Task: estimate the HSE06 result for a neutral Cu interstitial in beta-cristobalite SiO2 [I-42d] (under +1% of biaxial strain in the (001) plane, 24-atom cell) (remark: doubtful).
Answer: computed widest gap near the Fermi level 2.088 eV
In experiments on undoped SiO2 (phase not stated), the band gap is 9.0 eV (indirect).

Task: estimate the HSE06 result for neutral Se_i in AlSe [#12] (calculated in a cell of 36 atoms).
Answer: computed widest gap near the Fermi level 2.422 eV and computed gap between filled and empty levels 2.422 eV

Task: estimate the PBEsol result for Ga_Sn in SnGeSiN4 [#9] (1 of 4 replaced).
Answer: computed widest gap near the Fermi level 1.670 eV and computed gap between filled and empty levels 0.000 eV

Task: estimate the PBEsol result for neutral K_i in rock-salt KCl (calculated in a cell of 32 atoms) (remark: doubtful: the moment doesn't fit the electron count, so bands are partly filled on this k-mesh).
Answer: computed widest gap near the Fermi level 4.755 eV and computed gap between filled and empty levels 0.000 eV
Measurements on undoped KCl (rocksalt, Fm-3m) find a band gap of 8.4 eV.

Q: What does SCAN give for GeSn3PO7 [#1] (near pair)?
A: The computed widest gap near the Fermi level is 0.310 eV and the computed gap between filled and empty levels is 0.310 eV.

Q: What does HSE06@PBE give for a neutral O vacancy (next to 2 Hf) in Ba2ZrHfO6 [P4/mmm] (30-atom cell)?
A: The computed widest gap near the Fermi level is 3.553 eV and the computed gap between filled and empty levels is 1.162 eV.

Q: What does PBE0 give for neutral V_Al in zinc-blende AlP (calculated in a cell of 54 atoms) (remark: doubtful: the step to a band edge, which was taken from another method's bands, may not hold here)?
A: The computed widest gap near the Fermi level is 1.781 eV and the computed gap between filled and empty levels is 1.781 eV.
As measured, undoped AlP (F-43m) has a band gap of 2.52 eV.

Q: What does HSE06@PBE give for neutral Si_Ge (6-fold site) in SnGe4SiN8 [#12] (calculated in a cell of 28 atoms)?
A: The computed widest gap near the Fermi level is 2.770 eV and the computed gap between filled and empty levels is 2.770 eV.